Simulation summary

HSE06 predicts that the neutral point defect $\mathrm{Bi_{i}}$ in CaBi in P4/mmm, tetragonal (Bi-rich case, periodic cell with 32 atoms) (remark: doubtful: it includes the strain energy of another functional's geometry) has a ΔE$_{f}$ of 1.4 eV.

r2SCAN gives the neutral point defect $\mathrm{Vac_{Y}}$ (site 2 of 3) in Y$_{3}$Sc$_{4}$AlN$_{8}$ in P2, monoclinic (32-atom cell, μ$_{i}$ = μ$_{i}$(pure element)) a ΔE$_{f}$ of 8.5 eV.

PBEsol predicts that the neutral point defect $\mathrm{Sb_{Au}}$ (8-fold site) in Ca$_{4}$Au$_{3}$Sb in I4/mmm, tetragonal (32-atom cell, μ$_{i}$ = μ$_{i}$(pure element)) has a ΔE$_{f}$ of -0.6 eV.

r²SCAN+SOC gives a neutral Ba vacancy (5-fold site) in Ba5InAl5 in P-6m2 (33-atom cell, from the pure elements) (remark: doubtful: it includes the strain energy of another functional's geometry) a ΔE$_{f}$ of 1.9 eV.

r2SCAN gives the neutral point defect $\mathrm{O_{i}}$ in 2H-VSe$_{2}$ (V-rich case, periodic cell with 24 atoms) (remark: doubtful: it includes the strain energy of another functional's geometry) a ΔE$_{f}$ of 2.8 eV.

HSE06 predicts that the neutral point defect $\mathrm{Si_{i}}$ in Ca$_{2}$Pt$_{3}$ZnSi$_{4}$ in P-4m2, tetragonal (40-atom cell, μ$_{i}$ = μ$_{i}$(pure element)) (remark: doubtful: it includes the strain energy of another functional's geometry) has a ΔE$_{f}$ of 2.5 eV.

r2SCAN gives the neutral point defect $\mathrm{Vac_{Zn}}$ in TlZnCl$_{3}$ in C2/m, monoclinic (30-atom cell, μ$_{i}$ = μ$_{i}$(pure element)) (remark: doubtful: it includes the strain energy of another functional's geometry) a ΔE$_{f}$ of 5.0 eV.

HSE06 predicts that a neutral Sc vacancy (site 1 of 2) in Sc3AsTe2 in C2/c (36-atom cell, from the pure elements) (remark: doubtful: it includes the strain energy of another functional's geometry) has a ΔE$_{f}$ of 0.9 eV.

HSE06 gives the neutral point defect $\mathrm{O_{i}}$ in LiMnO$_{2}$ in Fddd, orthorhombic (32-atom cell, μ$_{i}$ = μ$_{i}$(pure element)) (remark: doubtful: it includes the strain energy of another functional's geometry) a ΔE$_{f}$ of 2.3 eV.

PET-OMat-S (machine-learned potential) predicts that the neutral point defect $\mathrm{Sc_{i}}$ in ScHfSb in P4/nmm, tetragonal (24-atom cell, μ$_{i}$ = μ$_{i}$(pure element)) has a ΔE$_{f}$ of 2.8 eV.

PBEsol gives the neutral point defect $\mathrm{Vac_{Au}}$ in La$_{2}$AuCu$_{2}$ in P4/mbm, tetragonal (30-atom cell, μ$_{i}$ = μ$_{i}$(pure element)) a ΔE$_{f}$ of 2.2 eV.

r2SCAN gives the neutral point defect $\mathrm{O_{i}}$ in Ta$_{2}$W$_{3}$MoN$_{6}$ in Cm, monoclinic (36-atom cell, μ$_{i}$ = μ$_{i}$(pure element)) a ΔE$_{f}$ of 3.6 eV.